First-principles data

formula	symmetry	system	functional	remark	result
Cd2Mg3ZnS6	P1	-	MACE-MPA-0 (machine-learned potential)	without LO-TO splitting	highest Γ-point phonon frequency 331 1/cm
BaZnO2	R-3m	at 3 GPa	HSE06	-	calculated direct gap Eg,dir 4.736 eV
tetragonal zircon BiVO4	I41/amd, #141	+2.25% biaxial strain in the (001) plane, other dimensions held	HISS	-	calculated energy gap 4.67 eV
calcium magnesium vanadium iodide CaMgVI6	P312, #149	-	PET-OMat-S+D3(BJ) (machine-learned potential)	-	ΔEf -1.34 eV atom⁻¹
K6Au4BrCl	I4/mmm, #139	-	r2SCAN	-	ΔEf -0.90 eV atom⁻¹
intermetallic BaCaLi2Zn2	P-3m1, #164	-	HSE06	without LO-TO splitting	highest Γ-point phonon frequency 292 1/cm
Ra2ZnTeO6	Fm-3m, #225	-	PBEsol	-	electron effective mass m* 0.14 m0
gallium aluminum bismuth antimonide GaAlBiSb	Cc, #9	-	PET-MAD-S 1.6 (machine-learned potential)	-	V/N 30.7 Å³/atom
intermetallic Y3In2Ag	P-3m1, #164	-	PBEsol	-	V/N 24.9 Å³/atom
strontium actinium aluminum oxide SrAcAlO4	I4mm, #107	-	r²SCAN+D4	doubtful: it includes the strain energy of another functional's geometry	ΔEf -3.47 eV atom⁻¹
intermetallic Hf5Al2	C2/m, #12	at 6 GPa	LDA	-	density of states N(E) averaged over approximately EF ± 0.2 eV 0.896 states/eV per atom
intermetallic Pd2AgAu	P2/m, #10	-	r2SCAN	-	V/N 16.1 Å³/atom
barium zinc silver nitride Ba2ZnAgN	P4/mmm, #123	-	HSE06	without LO-TO splitting	highest Γ-point phonon frequency 591 1/cm
As4Se3Te3	Cm, #8	-	rVV10	-	V/N 27.1 Å³/atom
Hf4Ta2Nb2SiGe3	C2, #5	-	PBEsol	doubtful: it relaxed to a cell whose proportions differ from the given one's by over 8%	density of states N(E) averaged over approximately EF ± 0.4 eV 0.483 states/eV per atom; frequency of the highest optical mode at Γ in the computed cell 359.0 1/cm; alloy formation enthalpy from the Immm parent compounds Hf2TaNbGe2 and Hf2TaNbSi2 -0.309 meV atom⁻¹
hexagonal close-packed Ir	-	+1.2% biaxial strain in the (11-20) plane	MEAM (force field)	-	E_strained − E_unstrained 9.474 meV atom⁻¹; mean biaxial stress (tension positive) 8.772 GPa
GaAl2BP4	R3m, #160	+2.4% biaxial strain in the (0001) plane	PBEsol	-	V/N 18.8 Å³/atom
WTiS2Se2	P3m1, #156	-	HSE06+D3(BJ)	-	V/N 18.5 Å³/atom
B3Sb2P	Cmc21, #36	-	PET-OMat-S+D3(BJ) (machine-learned potential)	-	ΔEf 0.13 eV atom⁻¹
MgCdSeTe	R3m, #160	-	PBEsol	-	ΔEf -0.74 eV atom⁻¹
AlB3N3P	R3m, #160	-	r2SCAN	-	ΔEf -0.70 eV atom⁻¹
KNaLiAsS4	I-4, #82	-	r²SCAN+rVV10	-	V/N 23.3 Å³/atom
Mg5SeTe4	I-4m2, #119	on the lattice of Mg5STe4	LDA	-	calculated direct gap Eg,dir 2.129 eV
In2SiGeO6	P31m	-	MACE-MPA-0 (machine-learned potential)	-	ΔEf -1.84 eV atom⁻¹
In4PBiSb2	Amm2, #38	-	WC	doubtful: it includes the strain energy of another functional's geometry	ΔEf -0.02 eV atom⁻¹
Ca2CrMoO8	I-4m2	-	PBEsol	-	isotropic shear modulus μ (Hill approximation) 28.53 GPa; modulus of elasticity (Hill average) 76.28 GPa; frequency of the highest optical mode at Γ in the computed cell 930.8 1/cm; alloy formation enthalpy from the I41/amd parent compounds CaCrO4 and CaMoO4 0.332 meV atom⁻¹; polycrystalline Poisson's ratio ν (Hill average) 0.337; vL (polycrystal) 5.769 km/s
1T-TiTe2	-	-	PBEsol+DMFT	-	maximum dynamically screened moment of a d shell in the paramagnetic state 0.115 μ_B; maximum short-time (τ = 0) d-shell moment 1.539 μ_B; quasiparticle mass renormalisation 1.161
intermetallic WCu6Sn	P4/mmm, #123	-	r2SCAN	-	V/N 13.4 Å³/atom
In3GaS2Se4	Cm, #8	-	HISS	doubtful: it includes the strain energy of another functional's geometry	alloy formation enthalpy from the I41md parent compounds In2SSe2 and Ga2SSe2 -0.102 meV atom⁻¹
H6O2ICl	R3m, #160	-	SevenNet-l3i5+D3(BJ) (machine-learned potential)	-	ΔEf -0.84 eV atom⁻¹
intermetallic Ti2ZrMo2	R-3m, #166	-	r2SCAN	-	room-temperature resistivity 62.8 μΩ·cm
strontium bismuth oxide SrBiO3	R3, #146	-	r2SCAN	-	average ε∞ 4.510; n∞ (orientational average) 2.124; optical birefringence (extraordinary minus ordinary) 0.017